Calculations on gaseous Pt(MeCp)(NH2)3 with r²SCAN-D4//ωB97X-D3(BJ) (remark: a ground state's spin is unsure) yield a ΔEST (triplet minus singlet) of -9.0 kJ mol⁻¹.
Calculations on a V_O–2H complex near the a-Al₂O₃/β-Ga₂O₃(2̄01) interface (0.7 Å deep in a-Al₂O₃, measured from interface 2) with r2SCAN (remark: one site in one model; a lower structure may be missing; the passivant doesn't stay bonded at the defect; its depth differs with its charge; not checked against measurements) yield a passivation reaction energy (negative if exothermic) exchanging atoms with H2 molecules (Fermi level at mid-gap of β-Ga2O3) of -1.26 eV.
Calculations on the gas-phase formation of Ti(CH₃)Cl₂I and HCl from Ti(CH₃)Cl₃ and HI by protonolysis with PBE0-D3(BJ)//ωB97X-D3(BJ) (remark: the same calculation in ωB97M-V missed its lab check on transition metals' reaction enthalpies) yield an enthalpy of reaction at 298 K of 11.0 kJ mol⁻¹.
Calculations on gaseous InH2(NH3) (name: amminedihydridoindium) with binary-encounter-Bethe (BEB) theory on G0W0 levels//ωB97X-D3(BJ) (remark: not checked against measurements) yield a total electron ionization cross section at 50 eV of 9.02 Å², a total electron ionization cross section at 70 eV of 9.28 Å², a total electron ionization cross section at 100 eV of 8.91 Å², a total electron ionization cross section at 200 eV of 7.11 Å², a total electron ionization cross section at 500 eV of 4.29 Å² and a total electron ionization cross section at 1000 eV of 2.65 Å².
With HSE06-D3(BJ)//r²SCAN+rVV10, we obtain for the reaction O-W(NtBu)2(NMe2)* + H2O2 → O-W(NtBu)2(OOH)* + HNMe2 (co-reactant's ligand exchange; following O-H* + W(NtBu)2(NMe2)2 → O-W(NtBu)2(NMe2)* + HNMe2; the grafted W is bonded to one O of the surface) on α-cristobalite SiO2(101) with 4.9 single silanols per nm² (1.63 nm² cell) (remark: r2SCAN+rVV10 missed its lab check on barriers) a ΔE‡ relative to the adsorbed reactants of 0.66 eV, a transition state energy ETS referenced to the non-interacting reactants of -0.07 eV, a backward activation energy from the adsorbed product complex of 0.77 eV and an overall ΔE‡ including the desorption step (greatest rise from any state to any that follows it) of 0.93 eV.
Calculations on the reaction HCOOH* → CHOH* + O* on Ru(0001) precovered with 4.9 C2H5 per nm² (1.02 nm² cell) with RPBE//rev-vdW-DF2 (remark: the layer has a lower arrangement that the search missed; the barrier may be too high, as the path starts above the reactants' lowest state; the search may have missed a lower arrangement of the layer; the reactant is unbound in this method, so this means little) yield a forward barrier Ea,fwd, referenced to the adsorbed reactant of 1.41 eV.
With r²SCAN+rVV10//rev-vdW-DF2, we obtain for the reaction CO2* → CO* + O* on Ir(100) (remark: not checked against measurements) a reaction energy with each species adsorbed separately of -0.84 eV.
With RPBE on r²SCAN+rVV10 geometries, we obtain for a short-circuited Ru(0001)/Hf₀.₅Zr₀.₅O₂(111)/Ru(0001) capacitor with a polar Pca2_1 film (6 cation planes, ordered alloy film, hcp Ru strained in-plane to the film, monodomain with abrupt interfaces, P from cubic fluorite, top electrode's first atomic layer swapped entirely for Al, up-polarized (toward the top interface)) (remark: not checked against measurements) a ΔΦBn at the top interface vs. the unmodified interface of -0.58 eV.
With harmonic transition-state theory on rev-vdW-DF2, we obtain for the reaction Mo(CO)3* → Mo(CO)2* + CO* on Mo/Si-terminated tetragonal MoSi2(110) (remark: this method missed its lab check on barriers; no saddle, and the path may rise further) a log10 kf(200 °C) in s⁻¹ of 7.7, a log10 kf(300 °C) in s⁻¹ of 8.8, a log10 kf(400 °C) in s⁻¹ of 9.6 and a log10 of the reverse rate constant in s⁻¹ at 300 °C, per site at unit coverages of 3.1.
With LAK ΔSCF on r²SCAN geometries, we obtain for a Ga atom (neighbours O at 1.85, 1.95, 1.97 and 2.22 Å; H at 1.57 Å; nearest metal Ga at 3.10 Å; 1.57 Å from the defect) at interstitial H (charge -1; as H on metal; nearest metals Ga at 1.6 Å, Zn at 2.4 Å, Ga at 2.8 Å, Zn at 2.9 Å and Ga at 3.0 Å) in amorphous oxide with a metal composition of In:Ga:Zn = 1:4:1 (remark: not checked against measurements; a learned potential made the glass; usually not the lowest form at this charge; without the cell's charged background, about 0.2 eV higher per unit of positive charge) an EB(Ga 2p) − ⟨EB(Ga 2p, defect-free film)⟩ of -0.30 eV.
With r2SCAN, we obtain for the Ga_Si defect near the interface of SiO₂ with the polar faces of Al₀.₂₅Ga₀.₇₅N (a-SiO₂, 6.0 Å from interface 1 on metal-polar Al₀.₂₅Ga₀.₇₅N(0001), site with 4 O neighbours) (remark: one site in one model; includes a wider rearrangement of the stack; the same calculation in HSE06 missed its lab check) a thermodynamic charge transition level ε(0/-1) referenced to the Al₀.₂₅Ga₀.₇₅N valence band maximum of 0.32 eV.
Calculations on an N atom (bonded to 2 C and Si, and to Cu of the surface) of intact adsorbed SiH3(NMe2) on bare Cu(111) (coverage 1.14 per nm²) with PBEsol ΔSCF on r²SCAN+rVV10 geometries (remark: its lab check passed, but had no case like this) yield a binding energy of the N 1s photoemission line (zero at the Fermi level, calibrated using one measured line) of 399.07 eV.
With PBEsol + transition-state theory with r²SCAN vibrations, we obtain for Al₃Y in P6₃/mmc (off-stoichiometric, +0.2 at.% Al) (remark: the same calculation in r2SCAN missed its lab check on diffusion in compounds; a lower path may exist) a log₁₀ of the c-axis Y diffusivity for net mass transport (not the tracer diffusivity) in cm²/s at 100 °C of -48.6, a log₁₀ of the c-axis Y diffusivity for net mass transport (not the tracer diffusivity) in cm²/s at 300 °C of -32.2 and a log₁₀ of the c-axis Y diffusivity for net mass transport (not the tracer diffusivity) in cm²/s at 400 °C of -27.7.
Calculations on a Cl atom (bonded to Ti; accepting an H bond from O; one of 2 alike) of intact adsorbed TiCl4 on hydroxylated anatase TiO₂(001) surface (4.7 terminal OH/nm²) (coverage = 0.78/nm2) with r²SCAN on r²SCAN+rVV10 geometries (remark: the real surface's full reconstruction is left out; a bond of the surface opens) yield a ground-state Bader charge of Cl of -0.58 e, a Cl Bader charge (core-hole state, incl. hole charge) of 0.08 e and a Bader electrons gained by the adsorbate upon core-hole creation (overestimates the charge transfer) of 0.22.
Calculations on an O atom (bonded to 1 In, 1 Ga and 1 Zn; 3.23 Å from the defect) at an O vacancy (charge 0; the missing O was bonded to 1 In and 2 Zn; nearest metals Zn at 1.7 Å, Zn at 1.8 Å, In at 1.8 Å, In at 3.2 Å and Ga at 3.5 Å) in amorphous In-Ga-Zn oxide (In:Ga:Zn = 3:1:2) with r2SCAN (remark: not checked against measurements; a learned potential made the glass; with the core hole its sign may differ) yield an initial-state contribution to the O 1s binding energy shift from the average over O atoms in the defect-free film of -0.25 eV and an O 1s BE shift (initial state only, same atom, defective minus pristine) of -0.02 eV.
With r²SCAN+rVV10, we obtain for one K atom on free-standing monolayer 1H-MoSe2 with a vacancy of one Mo and three of its Se neighbours (cut from the upper face) (remark: this method missed its lab check) a binding energy at the most stable site, relative to the free atom (positive = bound) of 2.82 eV, an energy at the top of the pass-through barrier, relative to the atom far from the sheet of -0.24 eV, a formation energy at the most stable site, referenced to bulk K of -1.90 eV, an energy of the penetration transition state referenced to bulk K of 0.68 eV, an energy of the most strongly bound site measured from the adatom state on the pristine sheet of -1.20 eV and an ETS for penetration vs. adatom on the pristine sheet of 1.37 eV.
Calculations on AlAs in F4̄3m (uniaxial strain ⊥ (111), zero transverse strain) with r2SCAN yield an in-plane normal stress σ_[11̄0] at σ_max (+ for tension) of 2.61 GPa, a normal stress along the in-plane direction transverse to [11̄0] at the highest stress (tensile positive, compressive negative) of 2.61 GPa, a minimum Al–As distance at maximum stress among atoms that are neighbors in the unstrained crystal of 2.5 angstrom and a longest Al-As distance at maximum stress among pairs that are neighbours in the undeformed lattice of 2.87 angstrom.
With optB86b-vdW on r²SCAN geometries, we obtain for Sn dissolved in TaSi₂ in P6₂22 (chemical-potential range limited by precipitation of the pure elements or by vacancies forming spontaneously, without other compounds as competing phases) (remark: the same calculation in r2SCAN missed its lab check) an equilibrium activation energy Q for diffusion via Si vacancies in the Ta-rich limit, measured from its lowest-energy site of 1.80 eV and an activation energy for Si-vacancy-mediated diffusion at equilibrium under Si-rich conditions, referenced to the most stable site of 2.48 eV.
With binary-encounter-Bethe (BEB) theory on G0W0 levels//ωB97X-D3(BJ), we obtain for gaseous RhCp(CO)(PF3) (name: carbonyl(cyclopentadienyl)(trifluorophosphine)rhodium) (remark: not checked against measurements) a total electron ionization cross section at 8 eV of 0.0574 Å², a total electron ionization cross section at 10 eV of 0.693 Å², a total electron ionization cross section at 12 eV of 1.95 Å², a total electron ionization cross section at 15 eV of 4.16 Å², a total electron ionization cross section at 20 eV of 9.04 Å² and a total electron ionization cross section at 30 eV of 17.1 Å².
With r2SCAN, we obtain for P bound to the Si vacancy in VSi₂ in P6₂22 (P neighbouring 5 V and 9 Si, vacancy creation included, P from PH₃ precursor giving off H₂, Si removed to its elemental phase) (remark: not checked against measurements) a dissolution energy neglecting zero-point vibrations of -0.07 eV and a solution energy E_sol including zero-point energy of -0.25 eV.
Calculations on the gas-phase ion-pair formation e⁻ + Ge(hmds)(OH) → Ge(OH)⁺ + hmds⁻ + e⁻ (hmds: bis(trimethylsilyl)amido) with r²SCAN-D4//ωB97X-D3(BJ) (remark: not checked against measurements) yield an Eth (thermochemical, 0 K) of 8.25 eV.
Calculations on Zr in place of one W atom 2.2 Å below the W(110) surface with BEEF-vdW on rescaled rev-vdW-DF2 geometries (remark: the same calculation in rev-vdW-DF2 missed its lab check on pure metals) yield a formation energy of substitutional Zr on the W site (referenced to the elemental solids) of 0.03 eV and an energy of segregation from the corresponding site 4.4 Å deep to this site (negative if favorable) of 0.04 eV.
With PBEsol ΔSCF on r²SCAN geometries, we obtain for a calcium–tantalum defect pair (CaZr–TaZr) in m-ZrO₂ (charge -1, atom: Ca with 7 O at 2.22 to 2.40 Å, part of the defect) (remark: such values missed their lab check, which had only other elements) a Ca 2p binding energy minus that of calcium substituting for zirconium in charge state -2 of 0.26 eV.
Calculations on a Ga atom (bonded to 4 O; 3.88 Å from the defect) at an O vacancy (charge 0; the missing O was bonded to 1 Ga and 2 Zn; nearest metals Zn at 1.4 Å, Ga at 1.7 Å, Zn at 1.9 Å, Ga at 3.1 Å and Ga at 3.4 Å) in Ga-Zn-O in the amorphous phase (Ga:Zn at. ratio 1:1) with HSE06 on r²SCAN geometries (remark: such values missed their lab check; a learned potential made the glass) yield a gallium-71 quadrupolar coupling C_Q of 14.4 MHz.
With RPBE on r²SCAN+rVV10 geometries, we obtain for a short-circuited Ru(0001)/ZrO₂(111)/Ru(0001) capacitor with a polar Pca2_1 film (6 cation planes thick, hcp Ru strained to fit the film, abrupt single-domain model, polarization counted from cubic fluorite, with 1 O removed for each outermost cation at its top interface, polarized away from the top interface) (remark: not checked against measurements) a ΔΦBn (top interface, vs. stoichiometric interface) of -0.19 eV.
With ωB97M-V//ωB97X-D3(BJ), we obtain for the gas-phase abstraction Ru(cod)(CO)3 + Cl → Ru(cyclo[CH2CH2CHCHCH2CHCHCH])(CO)3 + HCl (cod: 1,5-cyclooctadiene) (remark: this method missed its lab check on transition metals' reaction enthalpies) an enthalpy of reaction at 298 K of -78.5 kJ mol⁻¹, a Gibbs free energy change for the reaction at 100 °C and 1 bar of -89.9 kJ mol⁻¹, a Gibbs free energy change for the reaction at 200 °C and 1 bar of -93.0 kJ mol⁻¹, a Gibbs free energy change for the reaction at 300 °C and 1 bar of -96.2 kJ mol⁻¹ and a Gibbs free energy change for the reaction at 400 °C and 1 bar of -99.3 kJ mol⁻¹.
With rev-vdW-DF2, we obtain for the dissociation of adsorbed SiH₂Cl₂ into adsorbed SiH₂Cl and Cl on Co/Si-terminated CoSi(100) at a preadsorbed Si coverage of 13.7 nm⁻² (lateral cell area: 1.17 nm²) (remark: this method missed its lab check on clean surfaces' barriers) a forward barrier Ea,fwd, referenced to the adsorbed reactant of 0.62 eV, a reverse reaction barrier with respect to separately adsorbed products of 1.65 eV and a transition-state level on the energy profile, with the gas-phase reactant as zero of 0.21 eV.
With r²SCAN+rVV10, we obtain for a ferroelectric o-phase (Pca21) Hf₀.₅Zr₀.₅O₂ (001) layer between two grounded N-terminated HfN (111) contacts (ordered alloy, 8 cation layers thick, HfN (NaCl structure) strained to the film's in-plane lattice, single-domain state, abrupt interfaces, polarization zero at cubic fluorite) (remark: not checked against measurements; the electrode is strained by up to 5.3%; an electrode reconstructed; sensitive to spin) an electric displacement D at the film center of 46.7 μC/cm2.
With harmonic transition-state theory on r²SCAN+rVV10//rev-vdW-DF2, we obtain for the surface reaction SiHCl₃(ads) → SiHCl₂(ads) + Cl(ads) on Ni/Si-terminated NiSi(111) initially covered with PF₃ at 2.6 per nm² (lateral cell area: 1.16 nm²) (remark: the same calculation in rev-vdW-DF2 missed its lab check on clean surfaces' barriers; the layer rearranges into a higher form than its reference, and a lower one may exist; the saddle is mainly another motion than the bond's breaking) a log10 kf(200 °C) in s⁻¹ of 5.4, a log10 kf(300 °C) in s⁻¹ of 6.5, a log10 kf(400 °C) in s⁻¹ of 7.3, a log10 of the reverse rate constant in s⁻¹ at 300 °C, per site at unit coverages of -6.7 and a common logarithm of the reaction probability per surface collision from the gas phase at 300 °C, layer blocking not included of -6.4.
Calculations on an oxygen-site vacancy (VO) in alpha-SnO (total magnetic moment 0 μB for q = +2 and 1 μB for q = +1) with HISS (remark: one charge is never the lowest (negative U); this method missed its lab check) yield a (2+/1+) charge transition level above the VBM of 0.47 eV and a (2+/1+) charge transition level below the CBM of 0.48 eV.
With r²SCAN+rVV10, we obtain for an O atom (in C5MoO5; bonded to C, and to 3 Ta of the surface; one of 3 alike) of the adsorbed product of the step Mo(CO)6 → Mo(CO)5* + CO* on clean Ta(110) (coverage = 0.81/nm2) (remark: the product may have lower forms) an oxygen–carbon bond length of 1.39 angstrom, a minimum O–Ta bond distance to the substrate of 2.23 angstrom, a maximum O–Ta bond distance to the substrate of 2.31 angstrom and a height relative to the topmost heavy atom of the surface before adsorption of 1.5 angstrom.
Calculations on an O atom (bonded to 1 In, 1 Ga and 1 Zn; 2.97 Å from the defect) at an O vacancy holding two H (charge 0; as two H on metals; the missing O was bonded to 1 In, 1 Ga and 2 Zn; nearest metals In at 2.1 Å, Zn at 2.1 Å, Zn at 2.1 Å, Ga at 2.5 Å and Zn at 3.4 Å) in amorphous oxide with a metal composition of In:Ga:Zn = 1:1:2 with LAK on r²SCAN geometries (remark: such values missed their lab check; a learned potential made the glass) yield a C_Q (e²qQ/h) of ¹⁷O of 5.61 MHz.